DFT results

When IM2 (aqueous Si–Ge cleavage by HF2⁻, Si(GeH3)(OH)2-GeH3 cluster model of SiGe) (no further explicit waters, etchant at 1 mol/L, associative path; at this point: with the bond broken and a new group on the center) is calculated with B3LYP-D4/C-PCM, the Si-Ge distance (bond to the leaving group) is 4.250 Å, the Si-F distance (new bond) is 1.629 Å and the angle between the new bond and the bond to the leaving group is 90 degrees.
We ran B3LYP-D4/C-PCM on the first transition state in the aqueous oxidation of the Si-Ge bond of SiH2(OH)-Ge(GeH3)3 (a cluster model of SiGe) by peracetic acid (3 further explicit waters, etchant at 1 mol/L, multistep oxidation; at this point: Si-O forms and H transfer) and found that its Si-Ge distance (bond to the leaving group) is 2.420 Å, its magnitude of the imaginary frequency is 92 cm-1, its Si-O distance (forming bond) is 2.088 Å and its angle between the forming bond and the bond to the leaving group is 90 degrees.
We ran B3LYP-D4/C-PCM on the 1st TS of Si-Ge scission in SiGe wet etching (etchant HF, water solvent, cluster model SiH(GeH3)2-GeH3) (3 further explicit waters, etchant at 1 mol/L, associative path; at this point: Si-F forms and 2 H transfers) and found that its Si-Ge distance (bond to the leaving group) is 2.524 Å, its magnitude of the imaginary frequency is 390 cm-1, its Si-F distance (forming bond) is 1.932 Å and its angle between the forming bond and the bond to the leaving group is 177 degrees.
When the third activated complex of the reaction in which HF splits the silicon–germanium bond of SiH(GeH3)2-GeH3 (a cluster mimicking SiGe) in aqueous solution (3 further explicit waters, etchant at 1 mol/L, associative path; at this point: H transfer) is calculated with B3LYP-D4/C-PCM, the Si-Ge distance (bond to the leaving group) is 3.923 Å and the magnitude of the imaginary frequency is 730 cm-1.
When the second transition state in the aqueous cleavage of the Si-Ge bond of Si(OH)3-GeH3 (a cluster model of SiGe) by OH⁻ (3 further explicit waters, etchant at 1 mol/L, associative path; at this point: Si-Ge breaks) is calculated with B3LYP-D4/C-PCM, the Si-Ge distance (bond to the leaving group) is 2.953 Å and the magnitude of the imaginary frequency is 132 cm-1.
We ran B3LYP-D4/C-PCM on the second transition state in the aqueous cleavage of the Si-Ge bond of SiH-Ge at a corner of a ten-atom cage cut from silicon and capped with H, as on a (111) face, with Si elsewhere (a cluster model of SiGe) by OH⁻ (3 further explicit waters, etchant at 1 mol/L, direct path with no adduct; at this point: H transfer) and found that its Si-Ge distance (bond to the leaving group) is 4.121 Å and its magnitude of the imaginary frequency is 1429 cm-1.
When intermediate 2 of the aqueous Si(GeH3)2(OH)-GeH3 + HF reaction (Si-Ge bond breaking, cluster model of SiGe) (3 further explicit waters, etchant at 1 mol/L, associative path; at this point: with the bond broken and a new group on the center) is calculated with B3LYP-D4/C-PCM, the Si-Ge distance (bond to the leaving group) is 4.288 Å, the Si-F distance (new bond) is 1.641 Å and the angle between the new bond and the bond to the leaving group is 110 degrees.
When TS1 for Si–Ge bond cleavage in Si(GeH3)F2-GeH3 (SiGe cluster model) by aqueous OH⁻ (3 further explicit waters, etchant at 1 mol/L, associative path; at this point: Si-O forms and 2 H transfers) is calculated with B3LYP-D4/C-PCM, the Si-Ge distance (bond to the leaving group) is 2.391 Å, the magnitude of the imaginary frequency is 802 cm-1, the Si-O distance (forming bond) is 2.582 Å and the angle between the forming bond and the bond to the leaving group is 79 degrees.
We ran B3LYP-D4/C-PCM on the intermediate in the aqueous oxidation of the Si-Ge bond of Si(GeH3)(OH)2-GeH3 (a cluster model of SiGe) by ClO⁻ (3 further explicit waters, etchant at 1 mol/L, multistep oxidation; at this point: adduct) and found that its Si-Ge distance (bond to the leaving group) is 2.433 Å.
We ran B3LYP-D4/C-PCM on the second transition state in the aqueous oxidation of the Si-Ge bond of SiH3-GeH3 (a cluster model of SiGe) by HO2⁻ (3 further explicit waters, etchant at 1 mol/L, multistep oxidation; at this point: Ge-O forms, Si-Ge breaks and O-O breaks) and found that its Si-Ge distance (bond to the leaving group) is 2.579 Å and its magnitude of the imaginary frequency is 388 cm-1.
We ran B3LYP-D4/C-PCM on IM2 (aqueous Si–Ge cleavage by OH⁻, SiH2(OH)-Ge(GeH3)3 cluster model of SiGe) (3 further explicit waters, etchant at 1 mol/L, associative path; at this point: with the bond broken and a new group on the center) and found that its Si-Ge distance (bond to the leaving group) is 4.106 Å.
We ran B3LYP-D4/C-PCM on the third transition state in the aqueous cleavage of the Si-Ge bond of SiH2(GeH3)-GeH3 (a cluster model of SiGe) by F⁻ with NH4⁺ (3 further explicit waters, etchant at 1 mol/L, its parts already together, direct path with no adduct; at this point: H transfer) and found that its Si-Ge distance (bond to the leaving group) is 4.326 Å and its magnitude of the imaginary frequency is 1093 cm-1.
When the third intermediate in the aqueous cleavage of the Si-Ge bond of Si(GeH3)F2-GeH3 (a cluster model of SiGe) by HF2⁻ (3 further explicit waters, etchant at 1 mol/L, associative path; at this point: with the bond broken and a new group on the center) is calculated with B3LYP-D4/C-PCM, the Si-Ge distance (bond to the leaving group) is 5.223 Å.
When the second transition state (TS2) on the pathway in which HF2⁻ attacks SiHF2-GeH3 (a cluster representing SiGe) in water and breaks its Si–Ge bond (3 further explicit waters, etchant at 1 mol/L, associative path; at this point: Si-F forms and H transfer) is calculated with B3LYP-D4/C-PCM, the Si-Ge distance (bond to the leaving group) is 2.425 Å, the magnitude of the imaginary frequency is 202 cm-1, the Si-F distance (forming bond) is 2.275 Å and the angle between the forming bond and the bond to the leaving group is 83 degrees.
We ran B3LYP-D4/C-PCM on the transition state in the aqueous oxidation of the Si-Ge bond of SiH(GeH3)(SiH3)-GeH3 (a cluster model of SiGe) by peracetic acid (3 further explicit waters, etchant at 1 mol/L, one-step oxidation; at this point: Si-O forms, Ge-O forms, Si-Ge breaks, O-O breaks and H transfer) and found that its Si-Ge distance (bond to the leaving group) is 2.486 Å, its magnitude of the imaginary frequency is 503 cm-1, its Si-O distance (forming bond) is 1.829 Å and its angle between the forming bond and the bond to the leaving group is 74 degrees.
We ran B3LYP-D4/C-PCM on the second intermediate in the aqueous cleavage of the Si-Ge bond of SiH2(GeH3)-GeH3 (a cluster model of SiGe) by H2F3⁻ (3 further explicit waters, etchant at 1 mol/L, associative path; at this point: with the bond broken and a new group on the center) and found that its Si-Ge distance (bond to the leaving group) is 3.530 Å, its Si-F distance (new bond) is 1.688 Å and its angle between the new bond and the bond to the leaving group is 162 degrees.